Simulation summary

vanadium(V) oxide [P4/n, No. 85] / r2SCAN+U / bulk modulus: 31 GPa; vs lab value: V2O5 (Pmmn): bulk modulus 50 GPa
GaSiPN4 [I212121, No. 24] / r2SCAN / bulk modulus: 250 GPa
HfZrAl6 [P4/mmm, No. 123] / PBEsol / bulk modulus: 110 GPa
Li3MgHf8Zr4N16 [C2/m] / r2SCAN / bulk modulus: 251 GPa
TiTaV2O5N [P1, No. 1] / r2SCAN+U / bulk modulus: 183 GPa
ZnBe15O16 [P-4m2, No. 115] / r2SCAN / bulk modulus: 219 GPa
Zr2BeBN [R3m, No. 160] / PBEsol / bulk modulus: 217 GPa
HfSnS3 [P21/c] / r2SCAN+rVV10 / bulk modulus: 45 GPa
Mg3ZnS4 [P-43m, No. 215] / r2SCAN / bulk modulus: 64 GPa
ReIrB [P63mc, No. 186] / r2SCAN / bulk modulus: 361 GPa
Zn2AuGaSe4 [I-42m] / r2SCAN / bulk modulus: 66 GPa
Th11Fe12C18 [I-43m, No. 217] / r2SCAN / bulk modulus: 157 GPa